According to GGA-PBEsol, Co4RhNiAl6 in Imm2 (-0.5% strain applied along the [001] axis) has a longest center-to-vertex distance in the Rh coordination polyhedron of 2.865 Å and an average transverse strain of 0.151 %.
At the GGA-PBEsol level, RuRhCo6 in Pmm2 (biaxial ε_∥ = +1%, (001) plane) shows a longest center-to-vertex distance in the Rh coordination polyhedron of 2.575 Å and a strain perpendicular to the (001) plane of -0.731 %.
According to r²SCAN, TaMoRh8 in Cmmm (biaxial ε_∥ = +1%, (001) plane) has a longest center-to-vertex distance in the Rh coordination polyhedron of 2.774 Å and a strain perpendicular to the (001) plane of -1.109 %.